DFT results

Compound  Space group  System  Method  Result  lab value
CaGa2Sb2  R-3m  -  r²SCAN  crystal density 5.04 g/cm3; ΔE vs. competing phases 15 meV/atom; energy of cohesion 3.13 eV/atom; DOS at E<sub>F</sub> 0.04 per eV per atom  -
AgPr5Sn3  P63/mcm  -  r2SCAN+rVV10  crystal density 7.19 g/cm3; ΔE vs. competing phases 5 meV/atom; DOS at E<sub>F</sub> 0.49 per eV per atom  -
Nb<sub>2</sub>TaB<sub>4</sub>  Immm, no. 71  -  r²SCAN  crystal density 9.35 g/cm3; ΔE vs. competing phases 15 meV/atom; energy of cohesion 7.34 eV/atom; DOS at E<sub>F</sub> 0.27 per eV per atom  -
Sn<sub>3</sub>Te<sub>4</sub>  R-3m, no. 166  -  r²SCAN  crystal density 6.27 g/cm3; ΔE vs. competing phases -2 meV/atom; energy of cohesion 2.91 eV/atom; DOS at E<sub>F</sub> 0.51 per eV per atom  -
anti-Ruddlesden-Popper Ca<sub>4</sub>P<sub>2</sub>O  -  NM calculation  r²SCAN  crystal density 2.61 g/cm3; energy of cohesion 4.47 eV/atom  -
GaInTe  R-3m, no. 166  -  r2SCAN+rVV10  crystal density 5.96 g/cm3; ΔE vs. competing phases 136 meV/atom; energy of cohesion 2.88 eV/atom; DOS at E<sub>F</sub> 0.36 per eV per atom  -
NaTa2N3  P-3m1  -  r²SCAN  crystal density 10.29 g/cm3; ΔE vs. competing phases 96 meV/atom; energy of cohesion 6.33 eV/atom; DOS at E<sub>F</sub> 0.15 per eV per atom  -
SnCu<sub>2</sub>TeS<sub>2</sub>  Imm2, no. 44  -  r²SCAN  crystal density 5.36 g/cm3; ΔE vs. competing phases 48 meV/atom; energy of cohesion 3.52 eV/atom  -
Li<sub>3</sub>BN<sub>2</sub>  P4<sub>2</sub>/mnm, no. 136  -  r²SCAN  crystal density 1.78 g/cm3; ΔE vs. competing phases -200 meV/atom; energy of cohesion 4.37 eV/atom  Li3BN2 (α, tetragonal, P42212): density = 1.75 g/cm³ (experimental density)
Ga<sub>3</sub>Pt<sub>2</sub>  P-3m1, no. 164  -  r²SCAN  crystal density 12.17 g/cm3; ΔE vs. competing phases 20 meV/atom; energy of cohesion 4.62 eV/atom; DOS at E<sub>F</sub> 0.25 per eV per atom  -
OsTh<sub>2</sub>Si<sub>2</sub>  C2/m, no. 12  -  r2SCAN+rVV10  crystal density 10.98 g/cm3; ΔE vs. competing phases 49 meV/atom; energy of cohesion 6.89 eV/atom; DOS at E<sub>F</sub> 0.58 per eV per atom  -
PdCo<sub>2</sub>Se<sub>4</sub>  Fd-3m, no. 227  -  r²SCAN  crystal density 7.05 g/cm3; ΔE vs. competing phases 8 meV/atom; energy of cohesion 3.73 eV/atom; DOS at E<sub>F</sub> 0.45 per eV per atom  -